First-principles data

Ca2YPt [P4mm] by r²SCAN → NN Y–Pt separation 2.91 Å, NN Ca–Pt separation 3.14 Å, Ca–Ca nearest-neighbor distance 3.58 Å
CsGaNpBr6 [P312] by r2SCAN+rVV10 → magnetization 0.095 T